{"compound": "orthorhombic Co2MgO3", "space_group": "Cmcm", "method": "r2SCAN+U", "site magnetic moment (max.) [μB]": 2.58, "saturation magnetization [T]": 0.00, "FM stabilisation energy against the most favourable competing order [meV per magnetic atom]": -66}